Computed values

compound & system & method & remark & maximum depth d$_{max}$ of He below the topmost host atom (negative above it) [Å] & distance of closest approach between the projectile and any W atom [Å] & maximum W recoil energy in the slab [eV] \\
\hline
clean W(100) surface & one impact of a neutral 15 eV He atom, incident along the normal, on a line that passes 1.21 Å from W at the top and 1.58 Å from W at the top, slab at 0 K & r2SCAN molecular dynamics & one trajectory, not a mean & 0.87 & 1.24 & 1.18 \\